Computed values

According to PBEsol, Sr3Cu2Ge3 [Cmcm] has an E_f of -0.5 eV/atom.
At the r2SCAN level, As2Ba2Ge [P2_1/c] shows an E_f of -1.1 eV/atom.
At the SevenNet-0 (machine-learned potential) level, AcHO2 [P2_1/m] shows an E_f of -2.6 eV/atom.
At the PBEsol level, Mg5VO6 [C2/m] shows an E_f of -2.6 eV/atom.
According to PBEsol, Al2C4TaTi [C2/m] has an E_f of -0.1 eV/atom.
At the LDA level, a sheet of TaSn2PtSe8 [Pm] (1 layer) (remark: doubtful: it includes the strain energy of another functional's geometry) shows an E_f of -0.4 eV/atom.
According to MACE-MPA-0 (machine-learned potential), Al2NiPtTi2 [P-6m2] has an E_f of -0.7 eV/atom.
According to r2SCAN, Ag2BaIn2 [P4/nmm] has an E_f of -0.4 eV/atom.
At the r2SCAN+SOC level, NbPt8 [I4/mmm] (remark: doubtful: it includes the strain energy of another functional's geometry) shows an E_f of -0.4 eV/atom.
According to r2SCAN+D3(BJ)-ATM, La8Sb5S3 [R-3m] has an E_f of -1.9 eV/atom.
According to r2SCAN, Ag2BaInMg [I-4m2] has an E_f of -0.3 eV/atom.
At the r2SCAN level, Pd3Pu2Zn [R-3m] (remark: doubtful: it includes the strain energy of another functional's geometry) shows an E_f of -0.7 eV/atom.